DFT results

compound & symmetry & functional & remark & highest Γ-point phonon frequency [1/cm] \\
\hline
Cs2H2FCl3 & Fmm2 & r2SCAN & without LO-TO splitting & 2832 \\